| Formula | Symmetry | Theory | Formation energy [eV/atom] |
|---|---|---|---|
| Al6P5As | C2 | DFT (PBEsol) | -0.55 |